Calculated properties

TaW2Mo4 (I4mm) | HSE06 (remark: doubtful: it includes the strain energy of another functional's geometry) | E_f -0.08 eV/atom
Fe3Pt2Ni (C2/m) | r2SCAN | E_f -0.20 eV/atom
Rb2PtH6 (Fm-3m) | HSE06 | E_f -0.45 eV/atom
TaNbSnO6 (C2) | r2SCAN | E_f -2.66 eV/atom
Mg6MnGa2 (P-62m) | vdW-DF-cx (remark: not the ground state; doubtful: it includes the strain energy of another functional's geometry) | E_f 0.03 eV/atom
Cs7Fe4F15 (P21/c) | r2SCAN | E_f -2.73 eV/atom
WTe2 (Pmn21) | PET-MAD-S 1.6 (machine-learned potential) (remark: doubtful: it includes the strain energy of another functional's geometry) | E_f -0.12 eV/atom; vs expt.: formation enthalpy = -38 kJ/mol (single crystal, 298.15 K, fluorine combustion calorimetry)
Hf2AsP (R3m) | mBEEF (remark: doubtful: it includes the strain energy of another functional's geometry) | E_f -1.20 eV/atom
Ba2VSe4 (P21/m) | PET-OMat-S (machine-learned potential) | E_f -1.46 eV/atom
PbMn2Cl6 (P-31m) | r2SCAN | E_f -1.55 eV/atom
Hf2PdSi2 (Immm) | HSE06 (remark: doubtful: it includes the strain energy of another functional's geometry) | E_f -0.95 eV/atom
SnGeTe2 (R3m), sheet, 1 layer | PET-OMat-S (machine-learned potential) (remark: doubtful: it includes the strain energy of another functional's geometry) | E_f -0.11 eV/atom